Task: estimate the DFT (r2SCAN) result for H* on hcp Ru(10-10), one adsorbate per cell (cleavage plane chosen to leave the surface layer 0.78 Å above the adjacent layer, periodic surface cell of 92 Å²).
Answer: mean Ru-H bond length between added atoms and the substrate 1.91 Å